Computed values

transition-state theory on r²SCAN+rVV10 (no better than guessing on published processes) run on bare TiN(100) versus amorphous SiO2 with 4.1 OH per nm², initial uptake of (benzene)(1,3-cyclohexadiene)ruthenium after the inhibitor bis(dimethylamino)dimethylsilane (100 Pa; a full layer wherever it stays), precursor at 10 Pa (remark: this method missed its lab check on sticking probabilities; first steps on ideal surfaces, not a film's selectivity; one patch of a glass that a learned potential made; the limits are for a further step that takes 1 s or no time; the slab has a lower form; this approach missed its lab check on selectivity; uptake on SiO2 is rough; uptake on TiN(100) is rough) finished: lower end of the estimated range of log10 of the TiN(100) versus SiO2 uptake-rate ratio at 150 °C = 6.1, lower end of the estimated range of log10 of the TiN(100) versus SiO2 uptake-rate ratio at 250 °C = 5.0, lower end of the estimated range of log10 of the TiN(100) versus SiO2 uptake-rate ratio at 350 °C = 17.7, upper estimate of the log10 relative uptake rate, TiN (100) versus SiO2, at 150 °C = 10.6, upper estimate of the log10 relative uptake rate, TiN (100) versus SiO2, at 250 °C = 11.3, upper estimate of the log10 relative uptake rate, TiN (100) versus SiO2, at 350 °C = 25.3